Computed values

TiW4 [R-3m, no. 166], (0001) facet, film 13.8 angstroms in thickness by revPBE -> electron work function 3.47 eV
Au2Ag, (0001) film, about 14 Å thick ({111} on the underlying cubic axes) by DFT (LDA) (remark: doubtful) -> electron work function 5.24 eV
Ta2PdS6 [C2/m, no. 12], atomically thin sheet, 2-layer stack by rev-vdW-DF2 -> electron work function 5.55 eV
VWN2 [Imm2, no. 44], (100) facet, film 5.6 angstroms in thickness by DFT (PBEsol) -> electron work function 4.50 eV